First-principles data

| Compound | Symmetry | Method | Result |
|---|---|---|---|
| CsDyZnS3 | Cmcm | r2SCAN+rVV10 | centroid of the occupied S 3p PDOS (E_VBM = 0) -1.70 eV |
| rubidium thallium vanadium iodide Rb₂TlVI₆ | R3̄ | r2SCAN+U+rVV10 | centroid of the occupied V 3d PDOS (E_VBM = 0) -1.76 eV; I 5p PDOS per atom integrated over occupied states 5.5; centroid of the occupied I 5p PDOS (E_VBM = 0) -1.52 eV |
| potassium bismuth selenide K₂Bi₈Se₁₃ | C2/m | r2SCAN+rVV10 | centroid of the occupied Se 4p PDOS (E_VBM = 0) -1.92 eV |
| thallium gold chloride Tl₅AuCl₈ | I4̄ | r2SCAN+rVV10 | centroid of the occupied Cl 3p PDOS (E_VBM = 0) -2.42 eV |
| RbTl2CdBr5 | I4/mcm | r2SCAN+rVV10 | centroid of the occupied Cd 4d PDOS (E_VBM = 0) -7.91 eV; Br 4p PDOS per atom integrated over occupied states 5.5; centroid of the occupied Br 4p PDOS (E_VBM = 0) -1.77 eV |
| SrLaCuTeSe₂ | Cmcm | r2SCAN+rVV10 | centroid of the occupied Te 5s PDOS (E_VBM = 0) -10.81 eV; Te 5p PDOS per atom integrated over occupied states 4.9; centroid of the occupied Te 5p PDOS (E_VBM = 0) -2.39 eV; Se 4p PDOS per atom integrated over occupied states 4.9; centroid of the occupied Se 4p PDOS (E_VBM = 0) -2.46 eV |
| cesium uranium sulfide Cs₂U₂S₅ | Cmce | r2SCAN+rVV10 | centroid of the occupied S 3p PDOS (E_VBM = 0) -2.60 eV |
| potassium tetrachlorogallate | Pnma | r2SCAN+rVV10 | centroid of the occupied Cl 3p PDOS (E_VBM = 0) -1.10 eV |
| Li3GdSb2 | P-3m1 | r²SCAN | centroid of the occupied Sb 5p PDOS (E_VBM = 0) -2.38 eV |
| cesium bismuth magnesium telluride CsBiMgTe₃ | P2₁/m | r2SCAN+rVV10 | centroid of the occupied Te 5s PDOS (E_VBM = 0) -10.03 eV; Te 5p PDOS per atom integrated over occupied states 4.9; centroid of the occupied Te 5p PDOS (E_VBM = 0) -1.46 eV |
| Tl2Ba3I8 | C2/m | r2SCAN+rVV10 | centroid of the occupied I 5p PDOS (E_VBM = 0) -1.19 eV |
| lithium strontium cerium telluride LiSr₂CeTe₄ | P2/m | r2SCAN+rVV10 | centroid of the occupied Te 5p PDOS (E_VBM = 0) -1.99 eV |
| Hg2SnBr2 | R-3m | r2SCAN+rVV10 | centroid of the occupied Br 4p PDOS (E_VBM = 0) -3.72 eV |
| kawazulite (Bi₂Te₂Se) | - | r2SCAN+rVV10 | centroid of the occupied Te 5p PDOS (E_VBM = 0) -2.23 eV; Se 4p PDOS per atom integrated over occupied states 4.6; centroid of the occupied Se 4p PDOS (E_VBM = 0) -2.56 eV |
| rubidium gadolinium chloride RbGdCl₄ | P2/c | r2SCAN+rVV10 | centroid of the occupied Cl 3p PDOS (E_VBM = 0) -1.27 eV |
| Ag₂InSbS₄ | Pmn2₁ | r2SCAN+rVV10 | centroid of the occupied Sb 5s PDOS (E_VBM = 0) -8.48 eV; Sb 5p PDOS per atom integrated over occupied states 2.4; S 3p PDOS per atom integrated over occupied states 4.7; centroid of the occupied S 3p PDOS (E_VBM = 0) -2.89 eV |
| Cu₂HfTeS₂ | C2/m | r²SCAN | centroid of the occupied Te 5p PDOS (E_VBM = 0) -3.76 eV; S 3p PDOS per atom integrated over occupied states 4.7; centroid of the occupied S 3p PDOS (E_VBM = 0) -4.32 eV |
| gadolinium manganese gallium sulfide Gd₃MnGaS₇ | P6₃ | r²SCAN | centroid of the occupied Ga 4s PDOS (E_VBM = 0) -8.14 eV; Ga 4p PDOS per atom integrated over occupied states 1.7; S 3p PDOS per atom integrated over occupied states 4.7; centroid of the occupied S 3p PDOS (E_VBM = 0) -2.74 eV |
| KPaSe4 | Cmme | r2SCAN+rVV10 | centroid of the occupied Se 4p PDOS (E_VBM = 0) -2.85 eV |
| AgSnAsSe₃ | P2₁/m | r2SCAN+rVV10 | centroid of the occupied As 4s PDOS (E_VBM = 0) -10.56 eV; As 4p PDOS per atom integrated over occupied states 2.8; Se 4p PDOS per atom integrated over occupied states 4.4; centroid of the occupied Se 4p PDOS (E_VBM = 0) -2.95 eV |
| Na2Rh2GeS6 | C2/m | r²SCAN | centroid of the occupied S 3p PDOS (E_VBM = 0) -2.75 eV |
| potassium bismuth sulfide | R3̄m | r2SCAN+rVV10 | centroid of the occupied S 3p PDOS (E_VBM = 0) -1.62 eV |
| LiBaLaTe3 | Cmcm | r2SCAN+rVV10 | centroid of the occupied Te 5s PDOS (E_VBM = 0) -9.80 eV; Te 5p PDOS per atom integrated over occupied states 5.0; centroid of the occupied Te 5p PDOS (E_VBM = 0) -1.44 eV |
| rubidium gallium arsenide RbGaAs | C2/m | r2SCAN+rVV10 | centroid of the occupied As 4s PDOS (E_VBM = 0) -10.46 eV; As 4p PDOS per atom integrated over occupied states 4.0; centroid of the occupied As 4p PDOS (E_VBM = 0) -2.43 eV |
| CaYAuTe3 | P21/m | r2SCAN+rVV10 | centroid of the occupied Te 5p PDOS (E_VBM = 0) -2.69 eV |
| thallium silver osmium chloride TlAg₂OsCl₈ | P1̄ | r2SCAN+rVV10 | centroid of the occupied Os 5d PDOS (E_VBM = 0) -4.22 eV; Cl 3p PDOS per atom integrated over occupied states 5.4; centroid of the occupied Cl 3p PDOS (E_VBM = 0) -3.16 eV |
| barium copper hafnium selenide BaCu₂HfSe₄ | I222 | r2SCAN+rVV10 | centroid of the occupied Se 4p PDOS (E_VBM = 0) -3.17 eV |
| AgBiSnS3 | P21/m | r2SCAN+rVV10 | centroid of the occupied Sn 5s PDOS (E_VBM = 0) -5.48 eV; Sn 5p PDOS per atom integrated over occupied states 1.6; S 3p PDOS per atom integrated over occupied states 4.7; centroid of the occupied S 3p PDOS (E_VBM = 0) -2.74 eV |
| lanthanum silver selenide LaAgSe₂ | P4̄2₁m | r2SCAN+rVV10 | centroid of the occupied Se 4p PDOS (E_VBM = 0) -2.25 eV |
| cesium thallium manganese bromide Cs₃TlMn₂Br₈ | P3̄m1 | r2SCAN+U+rVV10 | centroid of the occupied Mn 3d PDOS (E_VBM = 0) -3.00 eV; Br 4p PDOS per atom integrated over occupied states 5.6; centroid of the occupied Br 4p PDOS (E_VBM = 0) -1.67 eV |
| Bi₃PSe₃ | P2₁/m | r2SCAN+rVV10 | centroid of the occupied Se 4p PDOS (E_VBM = 0) -2.18 eV |
| Ag₂InAsS₄ | P1 | r²SCAN | centroid of the occupied As 4s PDOS (E_VBM = 0) -10.81 eV; As 4p PDOS per atom integrated over occupied states 2.7; S 3p PDOS per atom integrated over occupied states 4.7; centroid of the occupied S 3p PDOS (E_VBM = 0) -3.41 eV |